First-principles data

At the r2SCAN+rVV10 level, a shorted capacitor of polar (Pca21) Hf0.5Zr0.5O2 (001) between Ti(0001) electrodes (8 cation planes thick, ordered alloy, hcp Ti strained to fit the film, abrupt single-domain model, polarization counted from cubic fluorite) (remark: this method missed its lab check; includes any change in the interface's bonding) shows a ΔΦ_B for electrons (P away from electrode − P toward electrode) of 0.50 eV and a λ_eff of 0.045 Å.
At the LDA on r2SCAN+rVV10 geometries level, a short-circuited Ir(111)/Hf₀.₅Zr₀.₅O₂(111)/Ir(111) capacitor with the film in the ferroelectric Pca2_1 phase (6 cation planes thick, ordered alloy, fcc Ir strained to fit the film, abrupt single-domain model, polarization counted from cubic fluorite, with 1/2 O removed and 1/2 F added for each outermost cation at its top interface, at the bottom electrode) (remark: the same calculation in r2SCAN+rVV10 missed its lab check; includes any change in the interface's bonding) shows a ΔΦ_B for electrons (P away from electrode − P toward electrode) of -0.15 eV.
At the LDA on r2SCAN+rVV10 geometries level, a shorted capacitor of polar (Pca21) Hf0.5Zr0.5O2 (001) between Ni(111) electrodes (8 cation planes thick, ordered alloy, fcc Ni strained to fit the film, abrupt single-domain model, polarization counted from cubic fluorite) (remark: the same calculation in r2SCAN+rVV10 missed its lab check; includes any change in the interface's bonding) shows a ΔΦ_B for electrons (P away from electrode − P toward electrode) of -0.67 eV.
At the LDA on r2SCAN+rVV10 geometries level, an orthorhombic (Pca2_1) HfO₂(001) ferroelectric capacitor with W(110) electrodes at zero bias (8 cation planes thick, bcc W strained to fit the film, abrupt single-domain model, polarization counted from cubic fluorite, with 1/2 O removed for each outermost cation at its top interface, at the top electrode) (remark: the same calculation in r2SCAN+rVV10 missed its lab check; includes any change in the interface's bonding) shows a ΔΦ_B for electrons (P away from electrode − P toward electrode) of 0.31 eV.
At the r2SCAN+rVV10 level, (0001)-oriented wurtzite Al₀.₆₇Sc₀.₃₃N between short-circuited titanium-terminated TiN(111) electrodes (8 cation planes thick, ordered alloy with zigzag chains of the rarer cation, rock-salt TiN strained to fit the film, abrupt single-domain model, with Mo in place of the metal of the electrode's first plane at its top interface, at the bottom electrode) (remark: this method missed its lab check; the electrode is strained by up to 5.6%; an electrode reconstructed; includes any change in the interface's bonding) shows a ΔΦ_B for electrons (P away from electrode − P toward electrode) of -1.03 eV and a λ_eff of -0.040 Å.
According to RPBE on r2SCAN+rVV10 geometries, an orthorhombic (Pca2_1) Hf₀.₅Zr₀.₅O₂(001) ferroelectric capacitor with Mo(110) electrodes at zero bias (8 cation planes thick, ordered alloy, bcc Mo strained to fit the film, abrupt single-domain model, polarization counted from cubic fluorite, with W in place of the metal of the electrode's first plane at its top interface, at the top electrode) (remark: the same calculation in r2SCAN+rVV10 missed its lab check; includes any change in the interface's bonding) has a ΔΦ_B for electrons (P away from electrode − P toward electrode) of -0.46 eV.
At the r2SCAN+rVV10 level, an orthorhombic (Pca2_1) HfO₂(001) ferroelectric capacitor with Ir(111) electrodes at zero bias (single-domain film of 8 cation layers, sharp interfaces, fcc Ir electrodes strained to the film lattice, P relative to cubic fluorite) (remark: this method missed its lab check; the electrode is strained by up to 6.4%; includes any change in the interface's bonding) shows a ΔΦ_B for electrons (P away from electrode − P toward electrode) of -0.29 eV and a λ_eff of -0.022 Å.
At the TASK on r2SCAN+rVV10 geometries level, a short-circuited Pt(111)/Hf₀.₅Zr₀.₅O₂(111)/Pt(111) capacitor with the film in the ferroelectric Pca2_1 phase (6 cation planes thick, ordered alloy, fcc Pt strained to fit the film, abrupt single-domain model, polarization counted from cubic fluorite, with Al in place of all the outermost cations and 1/2 O removed for each outermost cation at its top interface, at the top electrode) (remark: the same calculation in r2SCAN+rVV10 missed its lab check; an electrode reconstructed; includes any change in the interface's bonding) shows a ΔΦ_B for electrons (P away from electrode − P toward electrode) of -0.53 eV.
At the spin-polarized r2SCAN+rVV10 on geometries relaxed without spin level, (001)-oriented polar orthorhombic Hf₀.₅Zr₀.₅O₂ (space group Pca2_1) between short-circuited tantalum-terminated TaN(111) electrodes (8 cation planes thick, ordered alloy, rock-salt TaN strained to fit the film, abrupt single-domain model, polarization counted from cubic fluorite, with 1/2 N added for each outermost cation at its top interface, at the top electrode) (remark: the same calculation in r2SCAN+rVV10 missed its lab check; an electrode reconstructed; includes any change in the interface's bonding) shows a ΔΦ_B for electrons (P away from electrode − P toward electrode) of 0.06 eV.
At the LDA on r2SCAN+rVV10 geometries level, a shorted capacitor of tetragonal (P4mm) PbTiO3 (001) between Ru(0001) electrodes (11 cation planes thick, ending in TiO2, hcp Ru strained to fit the film, abrupt single-domain model) (remark: the same calculation in r2SCAN+rVV10 missed its lab check; a band edge is near the Fermi level in r2SCAN+rVV10, so carriers may spill into the film; electrons in the film probably pin an interface's barrier; includes any change in the interface's bonding) shows a ΔΦ_B for electrons (P away from electrode − P toward electrode) of 0.12 eV.
According to PBEsol with a finer k-mesh on r2SCAN+rVV10 geometries, an orthorhombic (Pca2_1) Hf₀.₅Zr₀.₅O₂(001) ferroelectric capacitor with W(110) electrodes at zero bias (8 cation planes thick, ordered alloy, bcc W strained to fit the film, abrupt single-domain model, polarization counted from cubic fluorite, with 1/2 O added for each outermost cation at its top interface, at the top electrode) (remark: the same calculation in r2SCAN+rVV10 missed its lab check; includes any change in the interface's bonding) has a ΔΦ_B for electrons (P away from electrode − P toward electrode) of 0.10 eV.
According to PBEsol on r2SCAN+rVV10 geometries, a parallel-plate capacitor of wurtzite-type Al₀.₇₅Y₀.₂₅N(0001) with both W(110) plates grounded (film 8 cation planes thick with zigzag-chain ordering of the minority cation, bcc W electrode strained to the film's in-plane lattice, monodomain) (remark: the same calculation in r2SCAN+rVV10 missed its lab check; the electrode is strained by up to 5.4%; an interface reacted; includes any change in the interface's bonding) has a ΔΦ_B for electrons (P away from electrode − P toward electrode) of -0.78 eV.
According to LDA on r2SCAN+rVV10 geometries, (0001)-oriented wurtzite AlN between short-circuited titanium-terminated TiN(111) electrodes (8 cation planes thick, rock-salt TiN strained to fit the film, abrupt single-domain model, with 1/3 N added for each outermost cation at its top interface, at the top electrode) (remark: the same calculation in r2SCAN+rVV10 missed its lab check; includes any change in the interface's bonding) has a ΔΦ_B for electrons (P away from electrode − P toward electrode) of -0.05 eV.
At the PBEsol on r2SCAN+rVV10 geometries level, a parallel-plate capacitor of wurtzite-type Al₀.₆₇Sc₀.₃₃N(0001) with both Mo(110) plates grounded (8 cation planes thick, ordered alloy with zigzag chains of the rarer cation, bcc Mo strained to fit the film, abrupt single-domain model, with 1/3 N added for each outermost cation at its top interface, at the top electrode) (remark: the same calculation in r2SCAN+rVV10 missed its lab check; an electrode reconstructed; includes any change in the interface's bonding) shows a ΔΦ_B for electrons (P away from electrode − P toward electrode) of -0.38 eV.
According to spin-polarized r2SCAN+rVV10 on geometries relaxed without spin, a metal-ferroelectric-metal stack of (001)-oriented P4mm PbZr₀.₅Ti₀.₅O₃ and Cr(001) electrodes at zero bias (16 cation planes thick, ending in (Zr,Ti)O2 below and PbO above, ordered alloy, bcc Cr strained to fit the film, abrupt single-domain model, at the top electrode) (remark: the same calculation in r2SCAN+rVV10 missed its lab check; sensitive to spin; carriers spilled into the film in r2SCAN+rVV10, so barriers and fields reflect a pinned band edge, not the interface; electrons in the film probably pin an interface's barrier; includes any change in the interface's bonding) has a ΔΦ_B for electrons (P away from electrode − P toward electrode) of 0.08 eV.
At the spin-polarized r2SCAN+rVV10 on geometries relaxed without spin level, (001)-oriented polar orthorhombic ZrO₂ (space group Pca2_1) between short-circuited molybdenum-terminated MoN(0001) electrodes (MFM stack with abrupt interfaces, single-domain FE of 8 cation layers, NiAs-type MoN strained to the FE lattice, P counted from nonpolar cubic fluorite) (remark: the same calculation in r2SCAN+rVV10 missed its lab check; the electrode is strained by up to 7.6%; includes any change in the interface's bonding) shows a ΔΦ_B for electrons (P away from electrode − P toward electrode) of -0.87 eV.
According to TASK on r2SCAN+rVV10 geometries, (001)-oriented polar orthorhombic HfO₂ (space group Pca2_1) between short-circuited titanium-terminated TiN(111) electrodes (8 cation planes thick, rock-salt TiN strained to fit the film, abrupt single-domain model, polarization counted from cubic fluorite, with 1/2 O removed and 1/2 N added for each outermost cation at its top interface, at the top electrode) (remark: the same calculation in r2SCAN+rVV10 missed its lab check; a band edge is near the Fermi level in r2SCAN+rVV10, so carriers may spill into the film; electrons in the film probably pin an interface's barrier; includes any change in the interface's bonding) has a ΔΦ_B for electrons (P away from electrode − P toward electrode) of 1.68 eV.
According to spin-polarized r2SCAN+rVV10 on geometries relaxed without spin, a shorted capacitor of tetragonal (P4mm) PbZr0.5Ti0.5O3 (001) between TiN(001) electrodes (16 cation planes thick, ending in (Zr,Ti)O2 below and PbO above, ordered alloy, rock-salt TiN strained to fit the film, abrupt single-domain model, at the top electrode) (remark: the same calculation in r2SCAN+rVV10 missed its lab check; the electrode is strained by up to 5.5%; sensitive to spin; carriers spilled into the film in r2SCAN+rVV10, so barriers and fields reflect a pinned band edge, not the interface; electrons in the film probably pin an interface's barrier; includes any change in the interface's bonding) has a ΔΦ_B for electrons (P away from electrode − P toward electrode) of -0.21 eV.
At the PBEsol with a finer k-mesh on r2SCAN+rVV10 geometries level, (001)-oriented polar orthorhombic Hf₀.₅Zr₀.₅O₂ (space group Pca2_1) between short-circuited nitrogen-terminated MoN(0001) electrodes (8-cation-layer film, cation-ordered, MoN electrodes (NiAs structure) strained to the film's lattice, monodomain, sharp interfaces, polarization referenced to the cubic fluorite phase) (remark: the same calculation in r2SCAN+rVV10 missed its lab check; the electrode is strained by up to 8.1%; an electrode reconstructed; includes any change in the interface's bonding) shows a ΔΦ_B for electrons (P away from electrode − P toward electrode) of -0.68 eV.
At the r2SCAN+rVV10 level, a short-circuited RuAl(110)/wurtzite ZnO(0001)/RuAl(110) capacitor (film thickness 8 cation planes, CsCl-structured RuAl strained in-plane to match the film, atomically sharp interfaces, single-domain state) (remark: this method missed its lab check; the electrode is strained by up to 6.2%; an electrode reconstructed; carriers spilled into the film in r2SCAN+rVV10, so barriers and fields reflect a pinned band edge, not the interface; includes any change in the interface's bonding) shows a ΔΦ_B for electrons (P away from electrode − P toward electrode) of -1.23 eV and a λ_eff of -0.060 Å.
According to PBEsol on r2SCAN+rVV10 geometries, a short-circuited Ag(111)/HfO₂(111)/Ag(111) capacitor with the film in the ferroelectric Pca2_1 phase (single-domain film of 6 cation layers, sharp interfaces, fcc Ag electrodes strained to the film lattice, P relative to cubic fluorite) (remark: the same calculation in r2SCAN+rVV10 missed its lab check; the electrode is strained by up to 7.0%; an electrode reconstructed; includes any change in the interface's bonding) has a ΔΦ_B for electrons (P away from electrode − P toward electrode) of 0.58 eV.
At the TASK on r2SCAN+rVV10 geometries level, a shorted capacitor of polar (Pca21) Hf0.5Zr0.5O2 (001) between Ti-ended TiN(111) electrodes (8 cation planes thick, ordered alloy, rock-salt TiN strained to fit the film, abrupt single-domain model, polarization counted from cubic fluorite, with Al in place of the metal of the electrode's first plane at its top interface, at the top electrode) (remark: the same calculation in r2SCAN+rVV10 missed its lab check; electrons in the film probably pin an interface's barrier; includes any change in the interface's bonding) shows a ΔΦ_B for electrons (P away from electrode − P toward electrode) of 0.69 eV.
According to PBEsol on r2SCAN+rVV10 geometries, a parallel-plate capacitor of wurtzite-type AlN(0001) with both Nb(111) plates grounded (MFM stack with abrupt interfaces, single-domain FE of 8 cation layers, BCC niobium strained to the FE lattice) (remark: the same calculation in r2SCAN+rVV10 missed its lab check; an electrode reconstructed; includes any change in the interface's bonding) has a ΔΦ_B for electrons (P away from electrode − P toward electrode) of -0.19 eV.
According to spin-polarized r2SCAN+rVV10 on geometries relaxed without spin, a shorted capacitor of polar (Pca21) ZrO2 (001) between Ti-ended TiN(111) electrodes (8 cation planes thick, rock-salt TiN strained to fit the film, abrupt single-domain model, polarization counted from cubic fluorite, with 1/2 O added and 1/2 H added for each outermost cation at its top interface, at the top electrode) (remark: the same calculation in r2SCAN+rVV10 missed its lab check; a band edge is near the Fermi level in r2SCAN+rVV10, so carriers may spill into the film; electrons in the film probably pin an interface's barrier; includes any change in the interface's bonding) has a ΔΦ_B for electrons (P away from electrode − P toward electrode) of 0.14 eV.
At the PBEsol with a finer k-mesh on r2SCAN+rVV10 geometries level, (0001)-oriented wurtzite Zn₀.₆₇Mg₀.₃₃O between short-circuited nitrogen-terminated ZrN(111) electrodes (8-cation-layer film, minority cations ordered in zigzag chains, NaCl-type ZrN electrodes strained to the film's lattice, monodomain, sharp interfaces) (remark: the same calculation in r2SCAN+rVV10 missed its lab check; an electrode reconstructed; a band edge is near the Fermi level in r2SCAN+rVV10, so carriers may spill into the film; includes any change in the interface's bonding) shows a ΔΦ_B for electrons (P away from electrode − P toward electrode) of 0.57 eV.
At the PBEsol on r2SCAN+rVV10 geometries level, t-PbZr₀.₅Ti₀.₅O₃(001) (space group P4mm) between TiC(001) electrodes in short circuit (17 cation planes thick, ending in PbO, ordered alloy, rock-salt TiC strained to fit the film, abrupt single-domain model) (remark: the same calculation in r2SCAN+rVV10 missed its lab check; the electrode is strained by up to 7.7%; a band edge is near the Fermi level in r2SCAN+rVV10, so carriers may spill into the film; includes any change in the interface's bonding) shows a ΔΦ_B for electrons (P away from electrode − P toward electrode) of 1.31 eV.
At the spin-polarized r2SCAN+rVV10 on geometries relaxed without spin level, a shorted capacitor of wurtzite Al0.67Sc0.33N (0001) on Pt(111) and under W-ended WN(0001) (8 cation planes thick, ordered alloy with zigzag chains of the rarer cation, fcc Pt and NiAs-type WN strained to fit the film, abrupt single-domain model, at the top electrode) (remark: the same calculation in r2SCAN+rVV10 missed its lab check; includes any change in the interface's bonding) shows a ΔΦ_B for electrons (P away from electrode − P toward electrode) of -0.78 eV.
According to LDA on r2SCAN+rVV10 geometries, an orthorhombic (Pca2_1) ZrO₂(001) ferroelectric capacitor with Nb(110) electrodes at zero bias (8-cation-plane slab, niobium in the bcc structure strained in plane to fit the ferroelectric, abrupt interfaces, no domain walls, polarization taken relative to the cubic CaF2-type phase) (remark: the same calculation in r2SCAN+rVV10 missed its lab check; includes any change in the interface's bonding) has a ΔΦ_B for electrons (P away from electrode − P toward electrode) of 0.16 eV.
According to PBEsol with a finer k-mesh on r2SCAN+rVV10 geometries, a shorted capacitor of wurtzite Ga0.67Sc0.33N (0001) between V-ended VN(111) electrodes (8 cation planes thick, ordered alloy with zigzag chains of the rarer cation, rock-salt VN strained to fit the film, single domain) (remark: the same calculation in r2SCAN+rVV10 missed its lab check; an interface reacted; rough, as the potential in the film isn't linear; includes any change in the interface's bonding) has a ΔΦ_B for electrons (P away from electrode − P toward electrode) of 0.02 eV.
According to LDA on r2SCAN+rVV10 geometries, a parallel-plate capacitor of wurtzite-type AlN(0001) with both Pt(111) plates grounded (8 cation planes thick, fcc Pt strained to fit the film, abrupt single-domain model, with 1 N removed and 1 O added for each outermost cation at its top interface, at the top electrode) (remark: the same calculation in r2SCAN+rVV10 missed its lab check; an electrode reconstructed; includes any change in the interface's bonding) has a ΔΦ_B for electrons (P away from electrode − P toward electrode) of 1.87 eV.
According to RPBE on r2SCAN+rVV10 geometries, (001)-oriented o-ZrO₂ (Pca2_1) between two shorted LaNiO₃(001) electrodes terminated by NiO₂ planes (8 cation layers thick, cubic perovskite LaNiO₃ electrodes strained to the film, abrupt single-domain model, P relative to cubic fluorite) (remark: the same calculation in r2SCAN+rVV10 missed its lab check; the electrode is strained by up to 5.7%; an electrode reconstructed; sensitive to spin; carriers spilled into the film in r2SCAN+rVV10, so barriers and fields reflect a pinned band edge, not the interface; includes any change in the interface's bonding) has a ΔΦ_B for electrons (P away from electrode − P toward electrode) of 0.02 eV.
According to LDA on r2SCAN+rVV10 geometries, (0001)-oriented wurtzite Ga₀.₆₇Sc₀.₃₃N between short-circuited aluminum-terminated RuAl(001) electrodes (8 cation monolayers, alloy ordered with zigzag chains of the minor cation, misfit taken up by straining the CsCl-type RuAl, atomically abrupt interfaces, no domain walls) (remark: the same calculation in r2SCAN+rVV10 missed its lab check; includes any change in the interface's bonding) has a ΔΦ_B for electrons (P away from electrode − P toward electrode) of 0.16 eV.